DFT results

Calculations on the (110) surface of ZrTc2Sb in Fm-3m with RPBE (remark: on (110), nearest to Tc) yield a barrier to splitting adsorbed N2 in RPBE of 1.35 eV.